| compound | case | theory | remark | result |
|---|---|---|---|---|
| rock-salt TiN | Pd_Ti | r²SCAN | not checked against measurements | relaxation volume 5.1 Å^3; (dE_f/dε_∥)_min over orientations, (001) biaxial strain, tension positive -163 meV/%; biaxial strain coefficient of the defect formation energy ((001) plane, tensile positive), highest value over all orientations -117 meV/%; dE_f/dε for uniaxial stress ∥ [100] (ε > 0 in tension, min. over orientations) -86 meV/%; strain sensitivity of the defect formation energy under [100] uniaxial tensile stress, signed maximum over orientations -48 meV/% |
| In-Ga-Zn oxide (amorphous, 1:1:2 metal atomic ratio) | Zn atom (bonded to 4 O at 1.91 to 2.05 Å), melt-quench model no. 6, without defects | LAK on r2SCAN geometries | such values missed their lab check; a learned potential made the glass | QCC C_Q for Zn-67 -17.4 MHz |
| InGaZnO4 (amorphous, low density, 4.75 g/cm³) | O atom (bonded to 2 In and 1 Zn; 3.39 Å from the defect) at an O vacancy (charge 0; the missing O was bonded to 2 In and 1 Ga; nearest metals In at 1.7 Å, Ga at 1.7 Å, In at 1.8 Å, Zn at 3.4 Å and In at 3.8 Å) | HSE06 on r2SCAN geometries | such values missed their lab check; a learned potential made the glass | ¹⁷O QCC (C_Q) 5.66 MHz |
| O-covered Mo(110) (0.50 ML, threefold sites, 2×1) | surface Mo atom (bonded to 2 O and 10 Mo, and to Cl of the adsorbate; 1.1 Å below the adsorbate-free surface's top heavy atom; one of 2 alike) beside intact adsorbed MoCl5, 0.89 nm⁻² coverage | PBEsol ΔSCF on r2SCAN+rVV10 geometries | its lab check passed, but had no case like this; partly dissociated, with a bond stretched by over 18%; at best metastable, as a reacted form is lower | EB(Mo 3d5/2) (EF = 0, calibrated to one experimental line) 228.28 eV; molybdenum 3d5/2 core-electron binding energy shift (ΔCEBE) from the same level in the substrate 0.39 eV |